r2SCAN gives the bcc Mo(110)/F (12.5 atoms/nm²)/bcc Mo(110) interface (listed in order from bottom to top, close-packed rows aligned in plane) (remark: an idealized interface; a lower structure may exist) a mean Bader partial charge of F in the interlayer of -0.74 e and a minimum F-Mo distance of 2.06 Å.